Formula & Case & Theory & Remark & ΔE of reaction, isolated reactants to isolated products [eV] \\
\hline
a Si dangling bond (backed by three Si) near the interface of Al2O3 on Si(001) & 0.5 Å into the Si from interface 2, the lower (001) face of Si against Al2O3, total charge 0, reaction: Si• + HF → Si-F + H & HSE06 & one path at one site in one model; the released atom ends up bonded, not free; an end point may not be fully relaxed; not checked against measurements & 0.18 \\
an In dangling bond (backed by two P and one O) near the interface of Al2O3 on In-terminated InP(001) & 0.4 Å into the InP from interface 2, the lower cation-terminated (001) face of InP against Al2O3, total charge 0, reaction: among the atoms of In• + HF, a step that breaks In-O, In-O, Al-O and O-H and forms In-O, In-O, In-O and O-H & LC-ωPBE & one path at one site in one model; not checked against measurements & 0.55 \\
N(Si)2 dangling-bond defect near the interfaces of Si$_3$N$_4$ with the polar faces of GaN & 1.8 Å into the amorphous Si3N4 from interface 2, the N face, (000-1), of GaN against Si3N4, total charge 0, reaction: among the atoms of N• + H2, a step that breaks N-H and N-H and forms N-H & HSE06 & one path at one site in one model; an end point may not be fully relaxed; not checked against measurements & -0.22 \\
As_2O≡Ga• centre near the interface of Al$_2$O$_3$ on cation-terminated In$_{0.5}$Ga$_{0.5}$As(001) & 0.5 Å into the In0.5Ga0.5As from interface 2, the lower cation-terminated (001) face of In0.5Ga0.5As against Al2O3, total charge 0, reaction: among the atoms of Ga• + HF, a step that breaks In-As, In-F, Al-O and O-H and forms Ga-F, In-H and Al-F & HISS & one path at one site in one model; not checked against measurements & 0.36 \\